First-principles data

At the DFT-HSE06 level, a neutral Ga vacancy (site 1 of 2) in Mg3Ga2GeO8 (Cm) (28-atom cell, from the pure elements) (remark: doubtful: it includes the strain energy of another functional's geometry) shows a formation energy of 9.80 eV.
According to DFT-HSE06, a neutral Si-on-Ge antisite (Si_Ge) in GeSi7 (Pmma, No. 51) (32-atom cell, Si-rich) (remark: doubtful: it includes the strain energy of another functional's geometry) has a formation energy of 0.00 eV.
According to DFT-HSE06, a neutral Y-on-Pt antisite (Y_Pt) (site 1 of 4) in CuPt8Y3 (Cm, No. 8) (36-atom cell, from the pure elements) (remark: doubtful: it includes the strain energy of another functional's geometry) has a formation energy of 0.32 eV.
According to r2SCAN+SOC, a neutral S vacancy defect (Vac_S) (6-fold site) in La6S8Y (I4/mmm, No. 139) (30-atom cell, from the pure elements) (remark: doubtful: it includes the strain energy of another functional's geometry) has a formation energy of 5.33 eV.